Calculated properties

clean Mo(110) vs. amorphous TiO₂ with 4.1 OH/nm², initial uptake of bis(cyclopentadienyl)dihydridomolybdenum with no inhibitor, precursor at 10 Pa; transition-state theory on rev-vdW-DF2//r2SCAN+rVV10 (no better than guessing on published processes) (remark: this method missed its lab check on sticking probabilities; first steps on ideal surfaces, not a film's selectivity; one patch of a glass that a learned potential made; this approach missed its lab check on selectivity; uptake on Mo(110) may be too high); log10 of the uptake selectivity for Mo(110) over TiO₂ (ratio of rates) at 150 °C: 6.1; log10 of the uptake selectivity for Mo(110) over TiO₂ (ratio of rates) at 250 °C: 5.7; log10 of the uptake selectivity for Mo(110) over TiO₂ (ratio of rates) at 350 °C: 5.3